According to r2SCAN, the carbon-phosphorus pair (C$_\text{Ge}$–P$_\text{Ge}$) in diamond-cubic Ge (at the experimental lattice parameters, charge state -1) (remark: such values missed their lab check; one k-point can split like atoms by about 0.3 eV) has an initial-state Ge 2p core-level binding-energy shift relative to the perfect crystal, averaged over 3 atoms 2.6 Å from the defect center of -0.23 eV, an initial-state Ge 2p core-level binding-energy shift relative to the perfect crystal, averaged over 3 atoms 3.3 Å from the defect center of -0.02 eV, an initial-state Ge 2p core-level binding-energy shift relative to the perfect crystal, averaged over 5 atoms 3.9 Å from the defect center of -0.13 eV, an initial-state Ge 2p core-level binding-energy shift relative to the perfect crystal, averaged over 3 atoms 4.8 Å from the defect center of -0.40 eV, an initial-state Ge 2p core-level binding-energy shift relative to the perfect crystal, averaged over 2 atoms 4.9 Å from the defect center of -0.24 eV and an initial-state Ge 2p core-level binding-energy shift relative to the perfect crystal, averaged over 3 atoms 5.5 Å from the defect center of -0.26 eV.
At the r2SCAN level, the phosphorus-fluorine pair (P$_\text{Si}$–F$_\text{i}$) in zinc-blende SiGe (space group F-43m, no. 216) (chemically ordered alloy, defect charge 0) (remark: such values missed their lab check; one k-point can split like atoms by about 0.3 eV) shows an initial-state Ge 2p core-level binding energy shift relative to the pristine crystal for an atom 2.3 Å from the defect center of 0.28 eV, an initial-state Ge 2p core-level binding-energy shift relative to the perfect crystal, averaged over 2 atoms 2.4 Å from the defect center of 0.51 eV, an initial-state Si 2p core-level binding energy shift relative to the pristine crystal for an atom 2.7 Å from the defect center of 0.27 eV, an initial-state Si 2p core-level binding-energy shift relative to the perfect crystal, averaged over 2 atoms 3.1 Å from the defect center of 0.01 eV, a ΔE$_{B}$(Ge 2p) relative to the perfect crystal (initial state, mean of 2 atoms 3.7 Å from the defect centre, 3rd highest value among 3 kinds of site there) of -0.29 eV and an initial-state Ge 2p core-level binding energy shift relative to the pristine crystal for an atom 3.7 Å from the defect center (2nd highest value among 3 inequivalent site types at that distance) of -0.08 eV.